r²SCAN gives Hf₃Pt₃CuInSn₂ in Imm2 a formation energy of -0.9 eV/atom.
a search for surface states (r²SCAN) gives Mg₂Be₄GaAl₃N₈ in P3̄m1 a calculated part of the gap that surface states fill of 0.17 eV, a calculated reach of filled surface states into the gap of 0.00 eV and a calculated reach of empty surface states into the gap of 0.17 eV.